Within r2SCAN with HSE06 band edges, the Zr vacancy (VZr) in ordered Hf0.5Zr0.5O2 in P-4m2, no. 115 (at the chemical potential limit most favorable to the defect) is found to have a ΔEf(q = +4) with the Fermi energy at the VBM of -0.12 eV, a ΔEf(q = +3) with the Fermi energy at the VBM of 1.10 eV and a ΔEf(q = 0) with the Fermi energy at the VBM of 5.91 eV. The 197Au Mössbauer parameters of Sr2Au2In in P4/mbm, no. 127 was studied in DFT-r2SCAN, where its quadrupole splitting ΔEQ of Au equals 2.85 mm/s, its zz component of the Au electric-field-gradient tensor in its principal axis system equals 26.3 ×10²¹ V/m² and its electric field gradient asymmetry η at the gold nucleus equals 0.38. FePt9Al2 in P4/mmm, no. 123 was studied in r2SCAN with spin–orbit coupling, where its Fe orbital moment for magnetization along the a axis equals 0.049 Bohr magnetons and its orbital magnetic moment of iron with spins along the b axis equals 0.057 Bohr magnetons. Nb incorporated on the Zr sublattice (NbZr) in Sr2Zr3O8 in C2/m, no. 12 (Wyckoff position 4h (0, 0.26, 0.5)) was studied in r2SCAN with HSE06 band edges (remark: further charges may be stable), where its classical NMP hole-capture barrier (initial charge state 0) equals 2.05 eV.